{"formula": "orthorhombic Zr4NiPd3Sn4", "sg": "No. 42", "xc": "SOGGA11", "remark": "doubtful: it includes the strain energy of another functional's geometry", "formation energy [eV/atom]": -0.5}
{"formula": "hexagonal NaInSbH", "sg": "No. 186", "xc": "DFT-HSE06", "formation energy [eV/atom]": -0.2}
{"formula": "monoclinic Na2Li2TiS2O2", "sg": "No. 12", "xc": "DFT-PBEsol", "formation energy [eV/atom]": -1.7}
{"formula": "tetragonal Y3Ru2Pb", "sg": "No. 123", "xc": "DFT (LDA)", "formation energy [eV/atom]": -0.4}
{"formula": "cubic MnRh2Ga", "sg": "No. 225", "xc": "AM05", "remark": "doubtful: it includes the strain energy of another functional's geometry", "formation energy [eV/atom]": -0.5}
{"formula": "Zr4N4AtI3", "sg": "P-1", "xc": "rev-vdW-DF2", "formation energy [eV/atom]": -1.6}
{"formula": "orthorhombic MnFePt6Ni", "sg": "No. 42", "xc": "DFT-r2SCAN", "formation energy [eV/atom]": -0.4}
{"formula": "Sc4AsTeSeS", "sg": "Imma", "case": "Imma order with 50% unlike pairs", "xc": "DFT (LDA)", "formation energy [eV/atom]": -1.7}
{"formula": "hexagonal W3GaC2", "sg": "No. 194", "xc": "OFR2", "remark": "doubtful: it includes the strain energy of another functional's geometry", "formation energy [eV/atom]": 0.1}
{"formula": "orthorhombic RhNiAg2Al4", "sg": "No. 44", "xc": "DFT-HSE06", "remark": "doubtful: it includes the strain energy of another functional's geometry", "formation energy [eV/atom]": -0.5}
{"formula": "tetragonal Cr8Sn", "sg": "No. 139", "xc": "DFT-r2SCAN", "remark": "doubtful: it includes the strain energy of another functional's geometry", "formation energy [eV/atom]": 0.6}
{"formula": "K2SrPbSn2O7", "sg": "P3", "xc": "WC", "remark": "doubtful: it includes the strain energy of another functional's geometry", "formation energy [eV/atom]": -1.6}
{"formula": "trigonal GaAl3B2N6", "sg": "No. 156", "xc": "rSCAN", "remark": "doubtful: it includes the strain energy of another functional's geometry", "formation energy [eV/atom]": -1.0}
{"formula": "trigonal Sr3Al3Si2VO14", "sg": "No. 150", "xc": "DFT-PBEsol", "formation energy [eV/atom]": -3.0}
{"formula": "orthorhombic AuCu2GeTe4", "sg": "No. 39", "xc": "DFT-PBEsol", "formation energy [eV/atom]": 0.0}
{"formula": "tetragonal FePd8", "sg": "No. 139", "case": "spin-polarized, FM", "xc": "DFT-PBEsol", "formation energy [eV/atom]": -0.1}
{"formula": "rhombohedral Ba2SBr2", "sg": "No. 166", "xc": "r²SCAN+rVV10", "formation energy [eV/atom]": -2.5}
{"formula": "orthorhombic Ru2Pt4CoCu", "sg": "No. 21", "xc": "MACE-MPA-0 (machine-learned potential)", "formation energy [eV/atom]": 0.0}
{"formula": "cubic Sc3InO", "sg": "No. 221", "xc": "MS1", "formation energy [eV/atom]": -1.5}
{"formula": "tetragonal CuMo7", "sg": "No. 123", "xc": "PET-MAD-S 1.6 (machine-learned potential)", "formation energy [eV/atom]": 0.1}
{"formula": "orthorhombic C8O4Se2", "sg": "No. 29", "xc": "rVV10", "formation energy [eV/atom]": -0.1}
{"formula": "MgAl2GeO6", "sg": "R-3", "xc": "RPA@r²SCAN", "formation energy [eV/atom]": -2.8}
{"formula": "monoclinic Rb2In2As2O", "sg": "No. 12", "xc": "LAK", "formation energy [eV/atom]": -1.0}
{"formula": "C12H18Cd2Cl4N6S2", "sg": "P-1", "xc": "r²SCAN+D3(BJ)", "formation energy [eV/atom]": -0.3}